DFT results

[r2SCANh] NaCuSe2 in No. 14: magnetization M = 0.0 μB per atom
[phonons alone in PBEsol, with the spins held in order, at 300 K] C15 ZrFe2: phonon-limited electron mean free path at 300 K = 5.8 nm, resistivity due to electron-phonon scattering at 300 K = 25.85 μΩ cm
[r2SCAN+rVV10] (001) Hf2ZrN4 surface in No. 63: surface energy = 1.9 J m⁻²
[r2SCAN+rVV10] GaSiTe in No. 166: cell volume per atom = 27 A^3/atom